hybrid DFT (HSE06) run on an O vacancy with added 2 H near the interface of amorphous HfO2 on amorphous InGaZnO4, 2.0 Å into the amorphous InGaZnO4 from interface 2 (remark: one site in one model; the passivant doesn't stay bonded at the defect; this method missed its lab check) finished: isotropic hyperfine coupling constant A_iso of the 115In nucleus with the most spin density, charge state +3 = 6132.2 MHz